Li$_2$HCl (space group R$\bar{3}$m, #166), (0001) plane strained biaxially by +3%
functional: PET-OMat-S (machine-learned potential)
lowest optical-branch frequency at the BZ center (negative for an imaginary mode): 130.1 cm^-1